First-principles data

transition-state theory on HSE06-D3(BJ)//r2SCAN+rVV10 gives bis(cyclopentadienyl)ruthenium adsorbed on amorphous SiO2 with 4.1 F per nm² (1.45 nm² cell, gas at 10 Pa) (remark: not checked against measurements; one patch of a glass that a learned potential made; the slab has a lower form) a log10 of the equilibrium fractional coverage by the intact molecule at 250 °C, ignoring reactions of -6.1.